{"compound": "hexagonal Co₆Ge₂Si", "space_group": "#189", "method": "HSE06", "remark": "doubtful: the cell isn't fully relaxed", "atomic volume [Å³ per atom]": 12.6}
{"compound": "orthorhombic Al₄Co₆TiW", "space_group": "#47", "method": "r²SCAN", "atomic volume [Å³ per atom]": 12.1}
{"compound": "Sc3Pt2Ga", "space_group": "Immm", "method": "PBEsol", "atomic volume [Å³ per atom]": 18.3}
{"compound": "orthorhombic Cu₂GeHgS₂Te₂", "space_group": "#31", "method": "PBEsol", "atomic volume [Å³ per atom]": 23.7}
{"compound": "hexagonal Br₂INa", "space_group": "#194", "method": "r²SCAN+D3(BJ)", "atomic volume [Å³ per atom]": 35.7}
{"compound": "GaAl3As2P2", "space_group": "Pm", "method": "MS2", "atomic volume [Å³ per atom]": 21.6}
{"compound": "cubic BiCePt", "space_group": "#216", "method": "MS1", "atomic volume [Å³ per atom]": 26.3}
{"compound": "monoclinic CaSe₆Y₅", "space_group": "#12", "method": "r²SCAN", "atomic volume [Å³ per atom]": 24.1}
{"compound": "tetragonal SbZn₂Zr", "space_group": "#119", "method": "PBEsol", "atomic volume [Å³ per atom]": 18.0}
{"compound": "orthorhombic Cd₅Pb₃S₂Se₂Te₄", "space_group": "#69", "method": "PET-OMAD-S (machine-learned potential)", "atomic volume [Å³ per atom]": 26.6}
{"compound": "hexagonal CdLaPd", "space_group": "#189", "method": "PET-OMat-S (machine-learned potential)", "atomic volume [Å³ per atom]": 24.4}
{"compound": "orthorhombic Al₂In₂N₃P", "space_group": "#35", "method": "PET-OMAD-S (machine-learned potential)", "atomic volume [Å³ per atom]": 14.9}
{"compound": "tetragonal AuCa₄Pt", "space_group": "#123", "method": "r²SCAN+D3(BJ)", "atomic volume [Å³ per atom]": 28.7}
{"compound": "orthorhombic F₁₄In₂LuSc₃", "space_group": "#44", "method": "SevenNet-0 (machine-learned potential)", "atomic volume [Å³ per atom]": 15.4}
{"compound": "rhombohedral NiPd₅", "space_group": "#155", "method": "MACE-MPA-0 (machine-learned potential)", "atomic volume [Å³ per atom]": 14.9}
{"compound": "orthorhombic AgCuIr₄", "space_group": "#38", "method": "PBEsol", "atomic volume [Å³ per atom]": 14.1}